Simulation summary

rev-vdW-DF2//r2SCAN+rVV10 gives HfI4 adsorbed on clean (100) surface of TiN (in-plane cell area 1.16 nm²) (remark: not checked against measurements) an adsorption energy of the intact molecule, negative when bound of -3.45 eV.
rev-vdW-DF2//r2SCAN+rVV10 predicts that HfCl4 adsorbed on a full inhibitor layer of butylphosphonic acid (bound by BuPO3H2 + OH* → PC4H10O3* + H2O; 0.7 per nm²) on methylated a-SiO2 representing SiOCH, with surface densities of 2.8 nm⁻² for Si-CH3 and 1.4 nm⁻² for OH (in-plane cell area 1.45 nm²) (remark: not checked against measurements; one patch of a glass that a learned potential made; the slab may have a lower form) has an adsorption energy of the intact molecule, negative when bound of -1.43 eV.
rev-vdW-DF2//r2SCAN+rVV10 gives tetrakis(dimethylamido)hafnium adsorbed on a full inhibitor layer of butanoic acid (bound by nPrCOOH → C4H7O* + O* + ½ H2; 4.0 per nm²) on clean W(110) (in-plane cell area 1.48 nm²) (remark: not checked against measurements) an adsorption energy of the intact molecule, negative when bound of -0.78 eV.
r2SCAN+rVV10 predicts that HfCl4 adsorbed on a full inhibitor layer of acetylacetone (enol) (bound by Hacac → C5H7O2* + ½ H2; 3.3 per nm²), less one molecule per cell, on bare Mo(110) (1.54 nm² cell) (remark: not checked against measurements) has an adsorption energy of the intact molecule, negative when bound of -1.54 eV.
r2SCAN+rVV10 predicts that MoCl5 adsorbed on a full inhibitor layer of trimethoxy(propyl)silane (bound by Si(nPr)(OMe)3 → SiC6H15O3* + ½ H2; 1.8 per nm²), less one molecule per cell, on bare Pt(111) (1.67 nm² cell) (remark: not checked against measurements) has an adsorption energy of the intact molecule, negative when bound of -3.69 eV.
ωB97M-V//r2SCAN+rVV10 predicts that (ethylcyclopentadienyl)(pyrrolyl)ruthenium adsorbed on a full inhibitor layer of acetylacetone (enol) (bound by Hacac + NH2* → C5H7O2* + NH3; 3.4 per nm²), less one molecule per cell, on amorphous Si3N4 surface with 4.3 NH2 nm⁻² and 4.3 NH nm⁻² (in-plane cell area 1.16 nm²) (remark: not checked against measurements; one patch of a glass that a learned potential made; the slab has a lower form) has an adsorption energy of the intact molecule, negative when bound of -1.01 eV.
HSE06-D3(BJ)//r2SCAN+rVV10 predicts that H2O adsorbed on a full inhibitor layer of hexafluoroacetylacetone (enol) (bound by Hhfac + OH* → C5HO2F6* + H2O; 2.5 per nm²) on amorphous HfO2 with 6.7 OH per nm² (1.19 nm² cell) (remark: r2SCAN+rVV10 missed its lab check on layers' densities and losses; one patch of a glass that a learned potential made) has an adsorption energy of the intact molecule, negative when bound of -0.73 eV.
HSE06-D3(BJ)//r2SCAN+rVV10 gives tricarbonyl(trimethylenemethane)ruthenium adsorbed on a full inhibitor layer of butylphosphonic acid (bound by BuPO3H2 + OH* → PC4H10O3* + H2O; 1.4 per nm²), less one molecule per cell, on a-WO3 with 4.1 OH/nm² (W native oxide model) (in-plane cell area 1.46 nm²) (remark: not checked against measurements; one patch of a glass that a learned potential made) an adsorption energy of the intact molecule, negative when bound of -0.86 eV.